When Ga3AlP4 (gallium aluminum phosphide) (Amm2) (-1% biaxial strain in the (001) plane) is calculated with PBE, the average volume per atom is 20.6 Å3/atom.